Simulation summary

The point defect v_Al^× (site 1 of 2) in Ga3Al4N7 (space group C2/m) (42 atoms per supercell) was studied in r²SCAN (remark: doubtful: the moment doesn't fit the electron count, so bands are partly filled on this k-mesh), where its net spin magnetic moment per cell equals 2.846 Bohr magnetons and its largest atomic spin magnetic moment equals 0.257 Bohr magnetons.